First-principles data

At the HLE16 level, AuAgF6 (space group P-3) (remark: doubtful: the gap is so narrow that the bands may be crossed or inverted) shows a theoretical E<sub>g</sub> of 0.14 eV.
At the PBEsol+DMFT level, Sn<sub>2</sub>Co<sub>4</sub>Y<sub>2</sub>La (space group C2/m) shows a theoretical E<sub>g</sub> of 0.00 eV.
According to HSE06 hybrid DFT, CrGe<sub>2</sub>F<sub>6</sub> (space group P-1) has a theoretical E<sub>g</sub> of 3.33 eV.
According to r2SCANh, Zn<sub>3</sub>HgSe<sub>2</sub>Te<sub>2</sub> (space group Pmm2) has a theoretical E<sub>g</sub> of 1.29 eV.
At the DFT (PBEsol) level, Ga<sub>2</sub>B<sub>5</sub>N<sub>6</sub>P (space group R3m) shows a theoretical E<sub>g</sub> of 0.00 eV.
At the DFT (PBEsol) level, Be<sub>4</sub>Mg<sub>2</sub>Se<sub>3</sub>Te<sub>3</sub> (space group P3m1) (on the lattice of Cd2Be4Se3Te3) shows a theoretical E<sub>g</sub> of 1.13 eV.
At the B3LYP level, SiS2 (space group Pa-3) (remark: doubtful: the k-mesh, or the interpolation on it, may be too coarse) shows a theoretical E<sub>g</sub> of 0.41 eV.
At the evGW@r2SCAN level, In<sub>6</sub>BSb<sub>7</sub> (space group R3) shows a theoretical E<sub>g</sub> of 0.27 eV.
At the HSEsol level, GaIn<sub>4</sub>B<sub>2</sub>N<sub>7</sub> (space group Imm2) shows a theoretical E<sub>g</sub> of 1.26 eV.
According to HSE12s+SOC, TaNb<sub>5</sub> (space group P-62m) has a theoretical E<sub>g</sub> of 0.00 eV.
At the HSE06 hybrid DFT level, AlGaNb2O8 (space group Cm) shows a theoretical E<sub>g</sub> of 5.04 eV.
According to HSE06 hybrid DFT, Ca<sub>2</sub>GeS<sub>4</sub> (space group P2<sub>1</sub>/m) (+2.4% uniaxial strain along [001], other dimensions held) has a theoretical E<sub>g</sub> of 3.28 eV.
According to DFT (PBEsol), Bi<sub>3</sub>CuO<sub>6</sub> (space group P2/m) has a theoretical E<sub>g</sub> of 0.51 eV.
At the HSE06 hybrid DFT level, In<sub>4</sub>Au<sub>2</sub>Pd (space group R-3m) shows a theoretical E<sub>g</sub> of 0.00 eV.
At the DFT (PBEsol) level, Co2FeAl (space group Fm-3m) (+0.8% biaxial strain in the (110) plane) shows a theoretical E<sub>g</sub> of 0.00 eV.
At the rev-vdW-DF2 level, AlB4Sb3P2 (space group Fmm2) shows a theoretical E<sub>g</sub> of 0.00 eV.